DFT results

reaction Ru(acac)2(CO)2* + O* → Ru(acac)(CO)2* + CH3C(O)2CHC(CH3)O* on Ru(0001) precovered with 5.0 O per nm², 1.59 nm² cell, acac: acetylacetonate; r2SCAN+rVV10//rev-vdW-DF2 (remark: the same calculation in rev-vdW-DF2 missed its lab check on clean surfaces' barriers; a lower path, on which other bonds change too, may exist; only an estimate, as no saddle converged); ΔE‡ from the separately adsorbed reactants: 1.48 eV
4H-carborundum, hydrogen–titanium complex (Hᵢ–Ti_Si), 4H polytype, charge 0, spin 1/2, on the quasi-cubic site of Si, about Cs symmetry, nucleus: H with 1 C at 1.12 Å and 1 Ti at 1.78 Å, part of the defect, 1.78 Å from the atom with the most spin; r2SCAN on HSE06 geometries (remark: this charge is never the stable one); ¹H isotropic hyperfine coupling constant: 10.9 MHz; T(¹H) (A∥ = A_iso + 2T): 14.6 MHz; integrated spin magnetization in the atom's Voronoi volume: 0.055 electrons
reaction of adsorbed CH with adsorbed O to form adsorbed OH and adsorbed C on Rh(100); RPBE//rev-vdW-DF2 (remark: not checked against measurements); reaction energy with each species adsorbed separately: -0.28 eV
amorphous In₂O₃ (a-In₂O₃), H atom (neighbours In at 1.91 Å (which has 5 O), In at 1.91 Å (3 O); nearest O at 2.46 and 2.51 Å) at an O vacancy holding two H (charge 0; as two H on metals; the missing O was bonded to 4 In; nearest metals In at 2.1 Å, In at 2.2 Å, In at 2.4 Å, In at 2.9 Å and In at 3.9 Å); LAK on r2SCAN geometries (remark: such values missed their lab check, which had only other elements; a learned potential made the glass); ²H QCC (C_Q): 0.041 MHz; asymmetry ηQ of the quadrupole coupling tensor: 0.60
gas-phase conversion of BCl(NH₂)₂ to B(NH₂)₃ via protonolysis by NH₃ with release of HCl; transition-state theory with Eckart tunneling on PBE0-D3(BJ)//ωB97X-D3(BJ) (remark: the same calculation in ωB97M-V missed its lab check on rates); decadic logarithm of the reaction rate constant in cm³ per molecule per second at 100 °C in the high-pressure limit: -18.9; decadic logarithm of the reaction rate constant in cm³ per molecule per second at 200 °C in the high-pressure limit: -17.7; decadic logarithm of the reaction rate constant in cm³ per molecule per second at 300 °C in the high-pressure limit: -16.9; decadic logarithm of the reaction rate constant in cm³ per molecule per second at 400 °C in the high-pressure limit: -16.4
ordered Hf₀.₅Zr₀.₅O₂ (Pc, monoclinic), magnesium–carbon complex (Mg_Hf–C_O), polar orthorhombic phase, Hf and Zr in alternate (001) planes, charge -1, spin 1/2, on the O site with 2 Hf and 1 Zr at a mean 2.11 Å, about C1 symmetry, nucleus: Mg with 6 O at 1.96 to 2.44 Å and 1 C at 2.33 Å, part of the defect, 2.33 Å from the atom with the most spin; r2SCAN on HSE06 geometries; magnesium-25 quadrupole coupling constant eQV_zz/h: -8.89 MHz; integrated spin magnetization in the atom's Voronoi volume: 0.014 electrons
amorphous indium-zinc oxide (1:2 In:Zn), O atom (bonded to 2 In and 2 Zn; 1.74 Å from the defect) at interstitial H (charge +1; as a hydroxyl; nearest metals Zn at 2.3 Å, Zn at 2.4 Å, In at 2.5 Å, Zn at 2.5 Å and Zn at 2.6 Å); DFT (r2SCAN) (remark: not checked against measurements; a learned potential made the glass; without the cell's charged background, about 0.2 eV higher per unit of positive charge; with the core hole its sign may differ); O 1s binding energy shift without final-state effects, relative to the O average in the defect-free film: 0.07 eV; initial-state O 1s core-level binding energy shift relative to the same atom in the defect-free structure: 0.34 eV
amorphous In-Ga-Zn oxide (In:Ga:Zn = 2:1:3), Ga atom (bonded to 4 O; 1.94 Å from the defect) at an O vacancy (charge +2; the missing O was bonded to 2 Ga and 2 Zn; nearest metals Ga at 1.9 Å, Zn at 2.4 Å, Ga at 2.4 Å, Zn at 2.5 Å and Zn at 3.6 Å); LAK on r2SCAN geometries (remark: such values missed their lab check; a learned potential made the glass; includes a lasting rearrangement of the glass); C_Q(⁷¹Ga): 27.0 MHz